DFT results

Within DFT-PBEsol, WMoN2 (P-6m2) is found to have an average volume per atom of 10.0 Å³/atom. SnSiO₄ (#3) was studied in DFT-PBE, where its average volume per atom equals 15.9 Å³/atom. Within PET-OMAD-S (machine-learned potential), AlInScN₃ (#156) is found to have an average volume per atom of 10.7 Å³/atom. Bi₂Sb₂Te₅Se (#8) was studied in DFT-PBE, where its average volume per atom equals 34.7 Å³/atom. Ge₂SnN₄ (#160) was studied in DFT (LDA), where its average volume per atom equals 10.7 Å³/atom. Within PET-MAD-S 1.6 (machine-learned potential), Ge2SiC (Pmn21) (remark: doubtful: it relaxed to a cell whose proportions differ from the given one's by over 8%) is found to have an average volume per atom of 15.3 Å³/atom. α-PtO2 (P-3m1) was studied in PBE+D3(BJ), where its average volume per atom equals 11.8 Å³/atom. CuAgCo (#156) was studied in EAM (force field) (remark: not the ground state), where its average volume per atom equals 13.7 Å³/atom.